Computed values

rhombohedral HgTl$_2$Sb$_2$Te$_5$ [R3m, #160]; HSE06 hybrid DFT; calculated band gap: 0.34 eV
HoLuS3 [R3]; HSE06 hybrid DFT (remark: 4f levels left out); calculated band gap: 3.05 eV
rhombohedral NbLi$_6$NaO$_6$ [R$\bar{3}$m, #166]; HSE06 hybrid DFT; calculated band gap: 5.28 eV
TaNb4OsSi2 [I4/mcm]; DFT (PBE); calculated band gap: 0.00 eV
orthorhombic Ba$_5$B$_3$O$_9$Br [C222$_1$, #20]; r2SCAN meta-GGA; calculated band gap: 4.39 eV
trigonal ScCd$_2$NaTe$_4$ [P$\bar{3}$m1, #164]; HSE06 hybrid DFT; calculated band gap: 1.63 eV
orthorhombic Mn$_2$NiMgF$_8$ [Immm, #71]; DFT (PBE); calculated band gap: 0.80 eV
CuCrO(PO4) [C2/c]; r²SCANh; calculated band gap: 2.37 eV